When an isolated H adatom on a 1T-PtSe2 monolayer is calculated with transition-state theory on HSE06//r²SCAN+rVV10 (remark: the same calculation in r2SCAN+rVV10 missed its lab check on barriers; the prefactor is assumed, and may be tenfold off), the per-path rate constant for hopping in the lowest-barrier direction at 25 °C is 980 s⁻¹, the per-path rate constant for hopping in the lowest-barrier direction at 100 °C is 110000 s⁻¹, the per-path rate constant for hopping in the lowest-barrier direction at 250 °C is 2.8e+07 s⁻¹ and the per-path rate constant for hopping in the lowest-barrier direction at 400 °C is 6.4e+08 s⁻¹.
We ran DD-r²SCAN on Sb on Y's site in cubic Y2O3 [Ia-3] (on the Y site with 6 O neighbours at a mean 2.28 Å, net spin 0 μB at charge -2 and 1 μB at charge -3) (remark: a lower electronic state was found; it has rearranged away from the named sites; one charge is never the lowest (negative U); one vibration describes it poorly; the host also self-traps holes; from an extrapolated curve; such barriers missed their lab check, and real ones can be far lower) and found that its Marcus hole-capture barrier, q = -3 is 2.06 eV.
When an O atom (bonded to 2 In and 1 Ga; 3.79 Å from the defect) at interstitial H (charge -1; as a hydroxyl; nearest metals Zn at 2.4 Å, Zn at 2.5 Å, Ga at 2.9 Å, Ga at 3.2 Å and In at 3.3 Å) in amorphous multicomponent oxide with In, Ga and Zn cations in a mole ratio of 3:1:2 is calculated with r²SCAN (remark: not checked against measurements; a learned potential made the glass; it may ionize in a larger cell; metals trap two of the electrons, and in HSE06 such forms are almost never as stable as charge +1; includes a lasting rearrangement of the glass; without the cell's charged background, about 0.2 eV higher per unit of positive charge; with the core hole its sign may differ), the initial-state contribution to the O 1s binding energy shift from the average over O atoms in the defect-free film is -0.09 eV and the initial-state O 1s core-level shift (CLS) from the same atom's binding energy in the pristine structure is -0.06 eV.
We ran r²SCAN+rVV10 on the band of the bend of NH bonded to two Si (the higher in wavenumber of 2 such; 3 modes per cell) at the reacting site before the step N-H* + HfBr4 → N-HfBr3* + HBr on β-Si3N4(0001) functionalized with NH2 at 6.0/nm² and NH at 6.0/nm² (A_cell = 1.5 nm²) (remark: not checked against measurements) and found that its IR intensity per cell from the dynamic dipole normal to the surface is 39 km/mol.
We ran RPBE on r²SCAN geometries on Cu on Si's site in NbSi2 [P6222] (rich limits set by the pure elements or spontaneous vacancies, ignoring other compounds) (remark: not checked against measurements) and found that its Cu impurity formation energy in the Nb-rich limit, referenced to bulk Cu is 0.29 eV and its Cu impurity formation energy in the Si-rich limit, referenced to bulk Cu is 1.08 eV.
We ran HISS on a near-interface O vacancy complexed with 2 H atoms at o-Hf0.5Zr0.5O2(100)/a-SiO2 (0.3 Å beyond interface 1, inside orthorhombic Hf0.5Zr0.5O2) (remark: one site in one model; a metastable level in HSE06; the passivant doesn't stay bonded at the defect; its depth differs with its charge; the same calculation in HSE06 missed its lab check) and found that its CTL (+3/+2) relative to the o-Hf0.5Zr0.5O2 VBM is 2.17 eV.
We ran r²SCAN on C on O's site next to Ti on In's site in bixbyite In2O3 [Ia-3] (charge +1, C1 symmetry, local vibrational mode: the highest of 2) (remark: its lab check passed, but had no case like this) and found that its vibrational frequency in the harmonic approximation is 825 cm-1 and its harmonic LVM frequency (defect carbon as ¹³C instead of ¹²C) is 801 cm-1.
When a w-Al0.67Sc0.33N(0001) capacitor (Pt(111) electrodes, shorted, V = 0) (8 cation planes thick, ordered alloy with zigzag chains of the rarer cation, fcc Pt strained to fit the film, single domain, with 1/3 F added for each outermost cation at its top interface, polarized away from the top interface, planes counted from the interface that the polarization points away from) is calculated with r²SCAN+rVV10 (remark: not checked against measurements; an interface reacted), the average atoms-in-molecules (AIM) charge per cation in cation layer 7 is 2.23 e and the average atoms-in-molecules (AIM) charge per cation in cation layer 8 is 2.18 e.
When the arsenic-magnesium pair (AsSi–MgSi) in 4H-silicon carbide (4H polytype, charge +1, spin 1, on the hexagonal site of Si and the quasi-cubic site of Si, about Cs symmetry, nucleus: C with 3 Si at 1.84 to 1.85 Å and 1 Mg at 2.11 Å, 3.49 Å from the atom with the most spin, mean of 2 alike) is calculated with r²SCAN on HSE06 geometries (remark: in a test radical the isotropic part was over 25% off the all-electron value), the isotropic ¹³C hyperfine coupling constant is 24.5 MHz and the b(¹³C) (where A∥ = a + 2b) is 16.2 MHz.
We ran r²SCAN on Rh impurity in cubic ZrC (zirconium carbide) [Fm-3m] (rich limits from the elemental reference phases or the onset of spontaneous vacancy formation, neglecting secondary compound phases) (remark: this method missed its lab check) and found that its equilibrium activation energy for diffusion by the C vacancy mechanism, relative to its most stable site (Zr-rich limit) is 2.48 eV and its activation energy for C-vacancy-mediated diffusion at equilibrium under C-rich conditions, referenced to the most stable site is 5.45 eV.
We ran PBEsol ΔSCF on HSE06 geometries on an O atom (bonded to 2 Al at 1.72 to 1.83 Å and 1 Zn at 1.92 Å; 0.6 Å into the amorphous Al2O3 from the interface) in a stack of a-Al2O3-coated a-In3GaZn2O8 (remark: atoms' shifts narrowly missed their lab check; one small model of the interface) and found that its O 1s XPS peak shift towards higher binding energy from the average position inside the amorphous Al2O3 is -0.51 eV, its O 1s binding energy shift without final-state screening, measured from the average line inside the amorphous Al2O3 is -0.12 eV and its final-state (relaxation) component of the O 1s chemical shift referenced to the mean peak position inside the amorphous Al2O3 is -0.39 eV.
We ran r²SCAN on diffusion of the pair of substitutional Cl and a vacancy on Al sites along the Σ5 (210)[001] symmetric tilt grain boundary in L12 Al3Sc (remark: not checked against measurements) and found that its segregation energy referenced to the identical defect in bulk Al3Sc (negative values favor segregation) is -2.43 eV.